At the r2SCAN+rVV10//rev-vdW-DF2 level, the reaction SiH* → H* + Si* on Ru/Si-terminated CsCl-type RuSi(110) (remark: not checked against measurements) shows a reaction energy with each species adsorbed separately of 0.28 eV.

According to r2SCAN ΔSCF on r2SCAN+rVV10 geometries, a C atom (bonded to N and 3 C) of intact adsorbed tBuNH2 on a-Al₂O₃ (7.2 OH/nm²) (surface coverage 0.90 nm⁻²) (remark: not checked against measurements; one small patch, and a learned potential made the glass; the surface is metastable, as it has a lower form) has a core-level C 1s binding-energy shift (relative to C bonded to N and 3 C in gaseous tBuNH2) of 0.55 eV, an initial-state part of the C 1s shift (relative to C bonded to N and 3 C in gaseous tBuNH2) of 1.44 eV and a final-state (screening) part of the C 1s shift (relative to C bonded to N and 3 C in gaseous tBuNH2) of -0.89 eV.

According to scalar-relativistic r2SCAN, an isolated pair of neutral He and Ar atoms (lowest electronic state found, spin-unrestricted) has a N↑ − N↓ at 1 Å separation of 0.00, a N↑ − N↓ at 1.1 Å separation of 0.00, a N↑ − N↓ at 1.2 Å separation of 0.00, a N↑ − N↓ at 1.3 Å separation of 0.00, a N↑ − N↓ at 1.4 Å separation of 0.00 and a N↑ − N↓ at 1.5 Å separation of 0.00.

According to PBE0-D3(BJ)//ωB97X-D3(BJ), the gas-phase dissociative electron attachment e⁻ + HfCl4(NCMe) → HfCl4⁻ + MeCN (NCMe: acetonitrile) (remark: not checked against measurements) has a thermochemical threshold at 0 K of -0.40 eV.

According to DFT-PBEsol, perovskite-type SrHfO₃ in which barium replaces 6 of the strontium atoms in 8 formula units (single quasirandom supercell, fully relaxed at zero pressure, P2/m phase, pseudocubic lattice parameters a ≤ b ≤ c) (remark: the same calculation in PBEsol on the r2SCAN+rVV10 structure missed its lab check; its symmetry isn't settled) has an electronic contribution to the permittivity along a of 4.64, an ε^∞_bb of 4.64 and a clamped-ion dielectric constant in the c direction of 4.71.

At the DFT-r2SCAN level, an O atom (bonded to 2 In, 1 Ga and 1 Zn; 3.21 Å from the defect) at interstitial H (charge -1; as H on metal; nearest metals Zn at 1.8 Å, In at 1.8 Å, Ga at 2.5 Å, Ga at 3.1 Å and In at 3.2 Å) in amorphous indium gallium zinc oxide with an atomic ratio of In:Ga:Zn = 2:2:1 (remark: not checked against measurements; a learned potential made the glass; usually not the lowest form at this charge; without the cell's charged background, about 0.2 eV higher per unit of positive charge; with the core hole its sign may differ) shows an initial-state O 1s core-level binding energy shift relative to the O average in the defect-free film of 0.06 eV and a change in the atom's initial-state O 1s binding energy on introducing the defect of -0.09 eV.

At the transition-state theory on rev-vdW-DF2//r2SCAN+rVV10 level, the reaction SiH3CH3(g) → SiH2CH3* + H* (dissociative adsorption) at the two atoms of one dimer (bare Si and bare Si) on clean Si(001)-(2×1) surface with one C substituted just below the reaction site (2.36 nm² supercell) (remark: r2SCAN+rVV10 missed its lab check on barriers) shows a log10[k(800 °C)/s⁻¹], starting from the adsorbed state of 10.2 and a log10[k(1000 °C)/s⁻¹], starting from the adsorbed state of 10.4.

According to r2SCAN+rVV10, tetragonal (P42/nmc) HfO₂ with uncompensated O vacancies on 4.69% of the O sites (fully relaxed Hf₃₂O₆₁ supercell) (remark: not checked against measurements; the cell is held, and may deform if free) has a tr(ε∞)/3 of 5.27.

At the LAK on r2SCAN geometries level, an H atom (neighbours In at 1.81 Å (which has 5 O), Zn at 1.94 Å (3 O); nearest O at 2.42 and 2.63 Å) at an O vacancy holding one H (charge -1; as H on metal; the missing O was bonded to 2 In and 2 Zn; nearest metals Zn at 1.6 Å, In at 1.9 Å, Zn at 2.3 Å, In at 2.8 Å and Zn at 3.5 Å) in amorphous indium gallium zinc oxide with an atomic ratio of In:Ga:Zn = 1:1:2 (remark: such values missed their lab check, which had only other elements; a learned potential made the glass; metals trap two of the electrons, and in HSE06 such forms are almost never as stable as charge +1) shows a NQCC C_Q for ²H of 0.059 MHz and an electric field gradient asymmetry parameter of 0.08.

At the r2SCAN+rVV10 level, EtSH adsorbed on dried amorphous SiO2, with strained, exposed Si and 1.4 free OH per nm² (coverage 0.69 per nm², intact) (remark: one small patch, and a learned potential made the glass; the surface is metastable, as it has a lower form; at best metastable, as a reacted form is lower in r2SCAN+rVV10) shows a d_min(S_ads-Si_surf) of 2.35 Å.

According to detailed balance with unit sticking on optB88-vdW//rev-vdW-DF2, CH₃ on Si-terminated hexagonal MoSi₂(101̄1) (remark: the same calculation in rev-vdW-DF2 missed its lab check on binding energies) has a desorption rate constant at 200 °C, log10(k/s⁻¹) of -8.3, a desorption rate constant at 300 °C, log10(k/s⁻¹) of -4.1 and a desorption rate constant at 400 °C, log10(k/s⁻¹) of -1.1.

According to rev-vdW-DF2, AlMe2Cl adsorbed on TiN(111), with a full layer of NH in the places of the next N (molecularly adsorbed at 1.08 per nm²) (remark: not checked against measurements; an idealized termination; counts from the monomer, though the vapour can be largely dimers; a bond of the surface opens) has an electronic adsorption energy ΔE_ads, exothermic negative of -1.28 eV.

According to harmonic transition-state theory on rev-vdW-DF2, the reaction Ru(PhEt)(chd)* → Ru(chd)* + PhEt* on Ru(0001) (PhEt: ethylbenzene, chd: 1,3-cyclohexadiene) (remark: this method missed its lab check on barriers; the path may rise further; only an estimate, as no saddle converged) has a log10 of the rate constant of the forward reaction in s⁻¹ at 200 °C of -0.3, a log10 of the rate constant of the forward reaction in s⁻¹ at 300 °C of 2.2, a log10 of the rate constant of the forward reaction in s⁻¹ at 400 °C of 3.9, a lg(k_rev/s⁻¹) at 300 °C, site-normalised, unit coverages of -20.1 and a base-10 logarithm of the reactive sticking coefficient at 300 °C of 0.0.

At the HSE06 on r2SCAN geometries level, an In atom (with a share of the trapped electrons; neighbours O at 2.05, 2.06 and 2.08 Å; nearest metal In at 2.66 Å; 2.49 Å from the defect) at interstitial H (charge -1; as a hydroxyl; nearest metals Zn at 2.2 Å, Zn at 2.3 Å, In at 2.5 Å, Zn at 2.7 Å and Zn at 2.9 Å) in amorphous indium gallium zinc oxide with an atomic ratio of In:Ga:Zn = 1:1:4 (remark: such values missed their lab check, which had only other elements; a learned potential made the glass; metals trap two of the electrons, and in HSE06 such forms are almost never as stable as charge +1; includes a lasting rearrangement of the glass) shows a C_Q(¹¹⁵In) of -210 MHz and an electric field gradient asymmetry parameter of 0.32.

At the DFT-HSE06 level, HfPdSi (Pnma) (crystal structure from r2SCAN, cell edges b, a, c in order of increasing length) (remark: its Fermi surface is small, so slight doping could change this greatly) shows a specific Sharvin conductance, (111) plane of 0.0477 ×10¹⁵ S/m².

At the r2SCAN + T-matrix and Boltzmann transport level, La at the Ga position in ZnInGaO₄ (indium gallium zinc oxide) (R3m) (ordered supercell, charge state 0, isotropic average) (remark: this method missed its lab check; the real, disordered material conducts heat much less well) shows a critical defect concentration for a 10% drop in κL at room temperature of 1.8e+19 cm⁻³ and a critical defect concentration for a 50% drop in κL at room temperature of 5.8e+20 cm⁻³.

At the DD-PBE0 on r2SCAN geometries level, an Li atom dissolved interstitially in amorphous Al₂SiO₅ (q = +1, mean over supercells) (remark: not checked against measurements; a learned potential made the glass) shows a ΔE‡ for 10 Å migration from the lowest-energy site of 1.45 eV.

According to rev-vdW-DF2 on r2SCAN+rVV10 geometries, the reaction Si-O + H2 → Si-H + H-O of one molecule with one Si-O bond in HfSiO₄ (amorphous) (one bond chosen as representative, 1.62 Å long, coordination 4 O at the attacked Si and 2 Si at the leaving O, angle at that O 133°) (remark: not checked against measurements; a learned potential made the glass; the search is unsure in glasses with a metal) has an E(pre-reaction complex) − E(empty glass) − E(free molecule) of -0.08 eV.

According to RPBE//rev-vdW-DF2, Si adatom on Al/Rh-terminated RhAl(110) (remark: the same calculation in rev-vdW-DF2 missed its lab check) has an E_form using SiH₄ gas and H₂ gas as references of -0.15 eV.

At the RPBE level, the hcp Ti(0001) / fcc Cu(111) junction (listed from the bottom up, matched at 3:4 surface cells, strained by up to 0.3%, each crystal's close-packed rows turned from the last one's by 30°) (remark: the same calculation in r2SCAN missed its lab check; an idealized interface) shows a work of adhesion between lower titanium and upper copper of 2.77 J/m^2.

At the DFT-r2SCAN level, the polar Pca2₁ phase of HfO₂ with 12.5 cat.% Y and 12.5 cat.% Nb (no applied stress, random alloy modelled by one Hf₂₄Y₄Nb₄O₆₄ SQS, single-domain, axis convention: 1 the longest axis, 3 parallel to P on the fluorite-referenced branch) (remark: not checked against measurements) shows a 33 component of the piezoelectric strain tensor d of -2.0 pm/V, a 31 component of the piezoelectric strain tensor d of -6.7 pm/V, a 32 component of the piezoelectric strain tensor d of -2.0 pm/V, a 15 component of the piezoelectric strain tensor d of -4.9 pm/V, a 24 component of the piezoelectric strain tensor d of 8.6 pm/V and a d33,f (clamped film, along c) of -4.23 pm/V.

According to DFT-r2SCAN, Pca2₁ HfO₂ with 6.25% La on cation sites and 3.12% F on anion sites (no applied stress, random alloy modelled by one Hf₃₀La₂O₆₂F₂ SQS, single-domain, axis convention: 1 the longest axis, 3 parallel to P on the fluorite-referenced branch) (remark: not checked against measurements) has a stiffness coefficient C11 of 333 GPa, a stiffness coefficient C22 of 389 GPa, a stiffness coefficient C33 of 387 GPa, a stiffness coefficient C23 of 134 GPa, a stiffness coefficient C13 of 102 GPa and a stiffness coefficient C12 of 135 GPa.

At the PBEsol + Boltzmann transport with a constant mean free path level, P₄Rh₆Sc (P6̄) (r2SCAN-optimized geometry) (remark: the same calculation in r2SCAN missed its lab check; so anisotropic that a polycrystal's value can lie far from the mean) shows an ordinary Hall coefficient for B ∥ a and ωcτ ≪ 1 at 295 K (RH < 0 for electrons) of -4.93 ×10⁻¹⁰ m³/C, a low-field ordinary RH (295 K, H ∥ c) of -3.38 ×10⁻¹⁰ m³/C and an orientation-averaged normal Hall coefficient at 295 K (low field, negative for n-type conduction) of -4.41 ×10⁻¹⁰ m³/C.

At the r2SCAN+rVV10 on rev-vdW-DF2 geometries level, an ordered monolayer of the thiol C11H22S (R-SH → RS* + H*, R = undec-10-enyl, H* on a surface anion) on clean (111) facet of Cu₂O (remark: this kind of calculation missed its lab check; a non-stoichiometric surface may be more stable; at one density or more, the molecules pull a cation off the surface, and may etch it; at one density or more, includes a rearrangement of the surface) shows a more stable of the coverages 3.23 and 4.84 by energy per molecule of 3.23 molecules/nm².